Compound & Symmetry & Case & Theory & Remark & Smallest-magnitude principal value of the ²⁹Si hyperfine tensor [MHz] & ²⁹Si principal hyperfine coupling constant (intermediate in magnitude) [MHz] & Largest-magnitude principal component of A(²⁹Si) [MHz] \\
\hline
4H-silicon carbide & - & C monovacancy paired with H at an interstitial site, 4H polytype, charge 0, spin 1/2, on the quasi-cubic site of C, about Cs symmetry, nucleus: Si with 4 C at 1.88 to 1.91 Å, 6.25 Å from the atom with the most spin & HSE06 & the isotropic part lacks core polarization & -14.8 & -14.9 & -20.6 \\
diamond cubic silicon & - & substitutional Mn impurity, charge 0, spin 3/2, about C3v symmetry, nucleus: Si with 3 Si at 2.33 to 2.34 Å and 1 Mn at 2.42 Å, 2.42 Å from the atom with the most spin & HSE06 & may be spin-contaminated; the isotropic part lacks core polarization & 16.6 & 18.9 & 18.9 \\
beta-silicon nitride & - & Fe at an interstitial site, charge +2, spin 2, about Ci symmetry, nucleus: Si with 4 N at 1.70 to 1.77 Å, 2.83 Å from the atom with the most spin, mean of 2 alike, the lower in isotropic coupling's size of 2 such & HSE06 & the isotropic part lacks core polarization & 0.81 & 0.84 & -1.10 \\
quartz (silica) & P3$_2$21 & Al dopant on a Si site paired with a N dopant on an O site, charge +1, spin 1/2, about C1 symmetry, nucleus: Si with 4 O at 1.59 to 1.65 Å, 4.19 Å from the atom with the most spin & HSE06 & the isotropic part lacks core polarization & -4.04 & -4.06 & -5.86 \\
sinoite (disilicon dinitride oxide) & - & Fe dopant on a Si site, charge -1, spin 5/2, about C1 symmetry, nucleus: Si with 1 O at 1.58 Å and 3 N at 1.73 to 1.74 Å, 3.18 Å from the atom with the most spin & HSE06 & the isotropic part lacks core polarization & -4.20 & -4.28 & -6.54 \\